DFT results

[EAM (force field)] TaNi7 (space group Fm-3m), +1.5% uniaxial strain along [110]: energy relative to the unstrained cell = 1.850 meV/atom, uniaxial stress, positive in tension = 3.345 GPa
[PET-OMat-S (machine-learned potential)] NiY2Ge3 (space group P6/mmm, #191), -1.5% isotropic strain within the (11-20) plane: energy relative to the unstrained cell = 4.985 meV/atom, mean in-plane stress, positive in tension = -2.747 GPa
[SevenNet-0 (machine-learned potential)] Co5Y2P2 (space group P4/mmm, #123), -1.5% isotropic strain within the (001) plane: energy relative to the unstrained cell = 1.219 meV/atom, mean in-plane stress, positive in tension = -1.110 GPa
[BEEF-vdW] SnPt2U (space group P63/mmc, #194), +0.8% isotropic strain within the (0001) plane (remark: doubtful): energy relative to the unstrained cell = 0.791 meV/atom, mean in-plane stress, positive in tension = 0.843 GPa
[MACE-MPA-0 (machine-learned potential)] Zn5RuSc (space group P4/mmm, #123), -1.2% isotropic strain within the (001) plane (remark: doubtful: it relaxed to a cell whose proportions differ from the given one's by over 8%): energy relative to the unstrained cell = 0.795 meV/atom, mean in-plane stress, positive in tension = -0.574 GPa
[LDA] Hg3SeTe2 (space group I-4m2), +1.2% shear strain between [100] and [001]: energy relative to the unstrained cell = 0.287 meV/atom, shear stress = 0.244 GPa
[GGA-PBEsol] SnInAu8Pd2 (space group P-1, #2), -0.75% isotropic strain within the (001) plane (remark: doubtful): energy relative to the unstrained cell = 0.858 meV/atom
[PET-MAD-S 1.6 (machine-learned potential)] GaBPAs (space group R3m, #160), +2.4% isotropic strain within the (0001) plane: energy relative to the unstrained cell = 13.83 meV/atom, mean in-plane stress, positive in tension = 5.194 GPa
[PET-OMat-S (machine-learned potential)] Cr3V5 (space group P4/mmm, #123), +1% [110] uniaxial strain: energy relative to the unstrained cell = 0.181 meV/atom, uniaxial stress, positive in tension = 0.454 GPa
[PET-OMat-S (machine-learned potential)] Pt8Ti (space group I4/mmm, #139), -1% [001] uniaxial strain: energy relative to the unstrained cell = 0.592 meV/atom, uniaxial stress, positive in tension = -1.232 GPa
[PET-OMAD-S (machine-learned potential)] Nb9Ta2 (space group C2/m, #12), uniaxial ε_[001] = +4.5%, ε⊥ = 0: energy relative to the unstrained cell = 18.29 meV/atom, uniaxial stress, positive in tension = 7.247 GPa
[SevenNet-0 (machine-learned potential)] Ni2Mn (space group P21/m, #11), -3% [100] uniaxial strain: energy relative to the unstrained cell = 4.260 meV/atom, uniaxial stress, positive in tension = -4.234 GPa